At the r2SCAN+rVV10 level, ethanethiol adsorbed on methylated a-SiO2 (SiOCH model) with 2.8 Si-CH3 and 1.4 OH per nm² (lateral cell area: 1.45 nm²) (remark: one patch of a glass that a learned potential made; the slab may have a lower form) shows a change in the surface-normal dipole moment per cell on adsorption, positive if its positive end is on the vacuum side of -0.17 e Å, an adsorption-energy ZPE correction of 0.03 eV and an entropy change on adsorption (harmonic approximation, 250 °C, 1 bar) of -149 J/(mol K). According to LAK with a full core hole on r2SCAN geometries, an O atom (neighbours Ga at 1.88 Å (which has 4 O), In at 2.18 Å (6 O), In at 2.26 Å (5 O), In at 2.29 Å (5 O); 2.72 Å from the defect) at an O vacancy (charge 0; the missing O was bonded to 2 In and 2 Zn; nearest metals Zn at 1.5 Å, Zn at 1.9 Å, In at 1.9 Å, In at 2.4 Å and Ga at 3.5 Å) in amorphous InGaZnO4 (cooled at 270 K/ps) (1 eV broadening, energy scale calibrated to ZnO's measured peak) (remark: such values missed their lab check; a learned potential made the glass) has a X-ray absorption onset E_onset at the O K edge (0.25 Mb criterion) of 532.03 eV, an E_centroid (O K-edge XAS, 528–548 eV) of 538.15 eV, an energy position of peak 1 of 2 in the O K-edge X-ray absorption near-edge structure of 533.5 eV and an O K-edge XAS peak position (peak 2 of 2) of 537.4 eV. According to r2SCAN+rVV10, a slab model of the monoclinic HfO2 (010) surface (P21/c, free-standing, 6 cation layers) (clean surface, 2×1 supercell) (remark: not checked against measurements) has an effective coordination number (ECoN) of cation layer 1, counted from the surface (average of the two surfaces) of 5.3, an effective coordination number (ECoN) of cation layer 2, counted from the surface (average of the two surfaces) of 6.5 and an effective coordination number (ECoN) of cation layer 3, counted from the surface (average of the two surfaces) of 6.6. According to r2SCAN on r2SCAN+rVV10 geometries, a C atom (bonded to 2 O and C) of intact adsorbed tBuCOOH on Ru(0001) slab with an ordered (2×2) overlayer of O adatoms in threefold hcp positions (¼ monolayer) (θ = 0.99 nm⁻²) has a C Bader charge (ground state) of 1.56 e, a C Bader charge (core-hole state, incl. hole charge) of 0.38 e and a Bader electrons gained by the adsorbate upon core-hole creation (overestimates the charge transfer) of 0.85.